Crystal, Space group, Functional, Remark, Energy of mixing from BaPd2As2 and CaPd2As2 in the P4/mmm structure [meV/atom]
BaCaPd4As4, I4/mmm, WC, doubtful: it includes the strain energy of another functional's geometry, 14.76